Computed values

Compound, Space group, Functional, Formation energy [eV per atom]
Be2 C3 Ti2, R3̄m, r²SCAN, -0.7
Ga1 Lu1 O3, P6₃cm, r²SCAN, -3.0
C2 Hf1 Te1 Zr2, P6₃/mmc, r²SCAN, -1.0
Ga2 Ir1 Ni1, P4/mmm, r²SCAN, -0.3
TaMo5N9, Cm, r²SCAN, -0.7
GaRhO3, P63/mmc, r²SCAN, -1.5
Cu1 Ge1 P1 S1, Pca2₁, r²SCAN, -0.3
Ga1 Mo2 Si3, P4mm, r²SCAN, -0.3
Ca1 Ga3 Si1, I4mm, r²SCAN, -0.3
FePd8, Immm, r²SCAN, -0.1
Al2 N3 Th4, P3̄m1, GGA-PBEsol, -1.0
Co2 Ga1 Ge1 Sn1, P3m1, r²SCAN, 0.0
Bi1 S6 Sc1 Y2, Ibca, r²SCAN, -1.8
Ca1 Hf3 N4, Pmmm, r²SCAN+rVV10, -1.9
Au1 Br32 Cl16 Sr16 Tl15, P1, r²SCAN+rVV10, -1.9
Al1 As1 Cs2 Li1 P1, P1̄, r²SCAN+rVV10, -0.7